Computed values

HSE06 run on Bi₂SrBaLi₂ (P3̄m1), (112̄0) surface, 9.9 Å film finished: calculated smallest direct gap = 1.051 eV
r2SCAN run on ZnBr₂ (zinc bromide) (I4̄2d), (110) surface, 8.2 Å film finished: conduction band minimum below the vacuum level = 3.6 eV
rVV10 run on SnTiHfS₆ (R3), two-dimensional structure, 1 layer (remark: doubtful) finished: conduction band minimum below the vacuum level = 6.1 eV
r2SCAN run on La2Pd4CuGa3 (P-4m2), neutral Ga-on-Pd antisite (site 2 of 3), 30-atom cell finished: mean radial displacement of the defect's first coordination shell (positive outward) = 0.046 Å, displacement d_max of the most displaced host atom = 0.182 Å
r2SCAN+SOC run on Al₁₂W (Im3̄), Sr_{W} center, 1 in 4 finished: substitutional energy = 4.8 eV
PET-OMAD-S (machine-learned potential) run on CaBa₂B₂Se₅S (P1) finished: volume per atom = 26 A^3/atom
PBEsol run on InSbSnS (R3m), (11-20) surface, 9.5 Å film finished: ionisation energy = 4.7 eV
WC run on Nb₂Zr₃N₅ (C2/m), (110) surface, 12.0 Å film finished: vacuum work function = 2.9 eV
PET-OMat-S (machine-learned potential) run on Ca₆SeTeS₄ (C2) finished: polycrystalline shear wave velocity = 3.285 km/s, Debye temperature (elastic) = 368.3 K
HSE06 run on Pd9Au2Zn (P4/mmm) finished: density of electronic states g(E) within roughly 0.4 eV on either side of the Fermi level = 0.702 states/eV per atom
HISS run on Ni₂Ti₆N (C2/m), (100) surface, 15.1 Å film finished: vacuum work function = 4.8 eV
r2SCAN run on PdMnTe₄ (C2/m) (remark: doubtful; without LO-TO splitting) finished: highest phonon wavenumber at q = 0 (without LO–TO splitting) = 218 cm^-1
PBEsol+SOC run on ErNaCl₄ (P2/c), (001) surface, 10.2 Å film finished: magnetization M = 0.5 μB per atom
LDA run on Al₈Mn₄La (C2/m), Zn_{Al} center (10-fold site), 1 in 16 (remark: not the ground state; doubtful: it includes the strain energy of another functional's geometry) finished: substitutional energy = 0.6 eV
PET-OMAD-S (machine-learned potential) run on Zn₂Ca₃Ge₄ (C2/m), (010) surface, 4.2 Å film finished: surface energy σ = 0.9 J/m^2
PET-OMAD-S (machine-learned potential) run on Al₄Mo₂NbTi₃ (P1) finished: modulus of rigidity (Hill average) = 63.58 GPa, Young's modulus E in the Hill approximation = 164.9 GPa, highest Gamma-point phonon wavenumber of the calculated cell = 366.3 cm^-1, E_mix (ref. Ti₂MoAl₂ and Nb₂MoAl₂, both C2/m) = -2.234 meV atom⁻¹, ν_VRH = 0.297, polycrystalline longitudinal elastic wave velocity vl = 6.229 km/s